Computed values

MACE-MPA-0 (machine-learned potential) predicts that BaZn (R-3m) has an energy relative to the CsCl type structure of -12.02 meV/atom.
RPA@r²SCAN gives RuSi (F-43m) an energy relative to the CsCl type structure of 1059 meV/atom.